CHGNet 0.3.0+D3(BJ) (machine-learned potential) gives Bi2O4Sr in #166 (under uniaxial strain of +3% in the [11-20] direction) a wavenumber of the lowest-lying optical phonon at the Brillouin zone centre (negative if imaginary) of 39.41 1/cm.
PBEsol predicts that CuAl2-type CuIn2 in #140 (+1.5% [001]/[100] shear strain) (remark: without LO-TO splitting) has a highest-frequency Γ mode without LO–TO splitting of 172 1/cm.
PBEsol predicts that BGa2N5Sc2 in #44 has a formation energy per atom of -0.83 eV per atom.
PET-OMAD-S (machine-learned potential) gives N3Nb2Zr in #187 a V/N of 10.8 Å^3/atom.
r2SCAN gives AlFe2Ga3O8 in #166 (remark: not the ground state) a formation energy per atom of -2.04 eV per atom.
r2SCAN predicts that As2GeMg in #122 (P = 2 GPa) has a V/N of 23.9 Å^3/atom.
HSE06 gives CoNi2PtTi2Zn2 in #21 a V/N of 12.8 Å^3/atom.
rSCAN predicts that GaHfPdRu in #119 has a V/N of 15.5 Å^3/atom.
r2SCAN predicts that AlLuMgY in #216 has a formation energy per atom of -0.30 eV per atom.
r2SCAN predicts that NbTa2 in #227 has an electron-phonon coupling parameter of 0.766 and a mean free path of electrons at 300 K of 1.733 nm.
TASK predicts that AlBN2 in #160 (+0.75% [1-100]/[0001] shear strain) has a theoretical lowest direct band-gap energy E_dir of 5.077 eV.
MACE-MPA-0+D3(BJ) (machine-learned potential) gives Rb2NaAgTiS4 in C222 a wavenumber of the lowest-lying optical phonon at the Brillouin zone centre (negative if imaginary) of 12.78 1/cm.
r2SCAN+SOC predicts that B2CoIr2Sc in #66 ((010) in-plane biaxial strain of +2%) has a density of states within about 0.4 eV of the Fermi energy of 0.429 states/eV per atom, a strain energy per atom of 12.90 meV per atom and a direction-averaged in-plane stress σip (positive for tension) of 8.417 GPa.
HSE06 gives AlGa3N4 in #160 (under uniaxial strain of +1.6% in the [11-20] direction, other dimensions fixed) a wavenumber of the lowest-lying optical phonon at the Brillouin zone centre (negative if imaginary) of 108.7 1/cm.
PBEsol0 gives As2Co2O7 in #12 (P = 15 GPa) a theoretical bandgap energy of 4.44 eV.
PBE0 predicts that ClFeLiO6 in #149 (remark: without LO-TO splitting) has a highest-frequency Γ mode without LO–TO splitting of 848 1/cm.
PBEsol predicts that AlGa3InN5 in #160 has a directional harmonic mean hole mass ⟨1/mh*⟩⁻¹ of 0.474 m_0, a G_VRH of 89.64 GPa, a modulus of elasticity (Hill average) of 229.8 GPa, a C11 of 318.0 GPa and a C12 of 109.0 GPa.
PBEsol+DMFT gives AlCuIrNb in #216 a maximum PM-phase persistent d-shell moment of 0.004 μB, a maximum instantaneous local moment of a d shell of 1.706 μB and a quasiparticle mass enhancement 1/Z of 1.066.
r2SCAN gives F6InPd2Tl in #225 a frequency of the highest optical mode at Γ in the computed cell of 450.6 1/cm and a ΔE_mix vs. Pm-3m TlPdF3 and Pm-3m InPdF3 of -0.135 meV per atom.
r2SCAN+SOC predicts that AlGeP in #156 has a V/N of 21.4 Å^3/atom.
PBEsol gives AuCa8Pd3 in #89 a C33 of 46.82 GPa, a C44 of 12.75 GPa, a Hill-averaged Poisson ratio of 0.328, a polycrystalline longitudinal sound velocity of 3.756 km s⁻¹, an aggregate shear-wave velocity VS of 1.900 km s⁻¹ and an elastic Debye temperature θD of 211.6 K.
r2SCAN predicts that ZnAl2Se2S2 in P2 has a ⟨ε∞⟩ of 5.234 and a zero-frequency electronic refractive index (directional average) of 2.288.
r2SCAN gives Nb4SSe3 in #187 (P = 5 GPa) (remark: doubtful: the average over energy may be far from the value at the Fermi level itself, and can even change the other way) a density of states within about 0.2 eV of the Fermi energy of 0.484 states/eV per atom.
HSE06 predicts that TaV4Zr in #216 has a density of states within about 0.2 eV of the Fermi energy of 1.514 states/eV per atom, a C11 of 100.4 GPa, a C12 of 225.8 GPa and a C44 of -49.28 GPa.
PBEsol predicts that GaAl5N5P in P3m1 (+1% biaxial strain in the (0001) plane) has a strain component in the direction normal to (0001) of -0.622 %.
MACE-MPA-0 (machine-learned potential) gives HgMg2O3 in #187 a wavenumber of the lowest-lying optical phonon at the Brillouin zone centre (negative if imaginary) of -161.0 1/cm.
PBEsol gives Cu2Te3Zr in #12 (P = 6 GPa) (remark: without LO-TO splitting) a highest-frequency Γ mode without LO–TO splitting of 256 1/cm.
PET-MAD-S 1.6 (machine-learned potential) predicts that NV6 in #162 has a V/N of 12.4 Å^3/atom.
r2SCAN gives BaPPd in #187 a density of states within about 0.2 eV of the Fermi energy of 0.481 states/eV per atom, a Fermi-surface average of vF of 5.407 10⁵ m/s, an unscreened plasma energy averaged over polarisation directions of 4.429 eV, a basal-plane Drude plasma energy ħω_p of 5.377 eV, a c-axis Drude plasma frequency of 1.012 eV and a directionally averaged resistivity–mean free path product of 18.28 10⁻¹⁶ Ω m².
MACE-MPA-0 (machine-learned potential) predicts that CaScCu2Ga2 in P-3m1 has a G_VRH of 34.76 GPa, a modulus of elasticity (Hill average) of 85.84 GPa, a C11 of 136.9 GPa, a C12 of 44.85 GPa, a C13 of 23.88 GPa and a C33 of 65.77 GPa.
WC gives KRb2TlCl6 in R-3 a formation energy per atom of -1.75 eV per atom.
LDA predicts that AlGePS in #156 has a V/N of 21.1 Å^3/atom.